Computed values

CsRbK2ZnP2 [R3m] by PBEsol+U -> electron band mass 0.27 m_0
NbB4 [Immm] by PET-OMat-S (machine-learned potential) -> enthalpy of formation -0.04 eV per atom
tetragonal Rh-Ni compound Rh5Ni [P4/mmm], under uniaxial strain of -2% in the [001] direction by PBEsol -> calculated electronic band gap 0.00 eV
rhombohedral CdZn3Se4 (cadmium zinc selenide) [R3m] by PET-OMat-S (machine-learned potential) -> lowest zone-center optical phonon frequency (negative if imaginary) 34.79 cm⁻¹
ScNbCr4 [F-43m] by PBEsol -> density of states within about 0.2 eV of the Fermi energy 0.558 states/eV per atom, G_VRH 71.60 GPa, VRH Young's modulus 192.4 GPa, C11 289.6 GPa, C12 162.3 GPa, C44 77.46 GPa
tetragonal Mn-Fe-In compound Mn2FeIn [P4/mmm] by PBEsol -> crystal density 8.586 g/cm^3, avg. NN distance rNN 2.629 Å, cell parameter a 3.961 Å, c-axis lattice parameter 3.459 Å, average distance from the In site to its 12 nearest neighbors 2.686 Å
hexagonal Y-Ti-Pt-Al compound YTiPt4Al2 [P-6m2] by r²SCAN -> phonon-limited basal-plane resistivity at room temperature 24.32 μΩ cm, c-axis ρe-ph at room temperature 72.67 μΩ cm, EPC constant λ 0.406, electron mean free path at room temperature 5.263 nm
CaMg2Al2Se6 [P1] by PET-OMat-S (machine-learned potential) -> ΘD (elastic) 215.4 K
tetragonal HfTiSi (hafnium titanium silicide) [P4/nmm], under uniaxial strain of +2.4% in the [110] direction by r²SCAN -> volume per atom 17.4 A^3/atom
cubic Ba2IrZnO6 (barium iridium zinc oxide) [Fm-3m], (001) in-plane biaxial strain of +2% by r²SCAN (remark: not the ground state) -> crystal density 7.723 g/cm^3, avg. NN distance rNN 2.136 Å, shortest O–neighbor distance in the first coordination shell 1.938 Å, longest O–X distance (X = first-shell neighbor) 2.180 Å, lattice strain perpendicular to the (001) planes -2.123 %
orthorhombic Al4As3Bi [Amm2] by PET-OMAD-S (machine-learned potential) -> lowest zone-center optical phonon frequency (negative if imaginary) 34.70 cm⁻¹
TiZr2S3Se3 [P3m1] by r2SCAN+D3(BJ) -> calculated minimum vertical band gap 0.508 eV
Sc2HfN3 [Immm] by HSE06 (remark: without LO-TO splitting) -> top zone-centre optical mode 581 cm⁻¹
cubic KTaO3, under uniaxial strain of +2% in the [111] direction by r²SCAN -> E(ε) − E(0) 4.293 meV atom⁻¹, axial stress under uniaxial loading (tensile positive) 5.425 GPa
monoclinic ZrHf2O6 (zirconium hafnium oxide) [Cm] by OFR2 -> calculated minimum vertical band gap 4.267 eV
tetragonal Rh-Cu compound RhCu [P4/nmm] by r²SCAN -> volume per atom 12.8 A^3/atom
MoSbAs [C2/m] by PBEsol -> incompressibility 120 GPa
rhombohedral BaSrI2Cl2 [R3m] by HSE12 -> calculated electronic band gap 5.82 eV
MgHg2ZnTe4 [R3m] by PBEsol -> enthalpy of formation -0.36 eV per atom
orthorhombic Cr-Pt compound Cr5Pt [Cmmm] by PBEsol (remark: doubtful) -> net magnetization 0.51 μ_B/atom
tetragonal RbMg4P2As [P4/mmm], under uniaxial strain of +2.4% in the [100] direction by LDA -> volume per atom 24.0 A^3/atom
tetragonal La-Ni-Zn compound LaNiZn [P4/nmm] by vdW-DF3-opt2 -> calculated electronic band gap 0.00 eV
orthorhombic FrNiH (francium nickel hydride) [Cmcm] by HSE06 -> enthalpy of formation 0.07 eV per atom
thortveitite-type Y2Si2O7, (100) in-plane biaxial strain of +0.75% by M05-2X -> calculated electronic band gap 9.56 eV